[PET-OMat-S (machine-learned potential)] Ge2Si3C3Sn2 [P3m1, #156], Sb(Sn) center (3-fold site), 1 in 6: substitution energy E_sub = 1.23 eV